Calculated properties

Task: estimate the r²SCAN+SOC result for monoclinic Sc₄HfTiIr₆ in No. 12 (+0.5% (100) biaxial strain).
Answer: density of states within about 0.4 eV of the Fermi level 0.436 states/eV per atom

Q: What does MACE-MPA-0 (machine-learned potential) give for CaMgPH in R-3m (-1% biaxial strain in the (11-20) plane)?
A: The energy relative to the unstrained cell is 1.121 meV/atom and the mean in-plane stress, positive in tension is -0.980 GPa.

Task: estimate the r2SCAN meta-GGA result for trigonal AuAs in No. 164 (at the lattice parameters of PtAs).
Answer: mean distance to the nearest neighbour 2.392 Å and mean distance from the Au site to its 3 nearest neighbours 2.453 Å

Q: What does HSE06+BSE give for BaZrO3 in I4/mcm (+4.5% shear strain between [110] and [001])?
A: The refractive index at 589 nm with excitons is 2.242.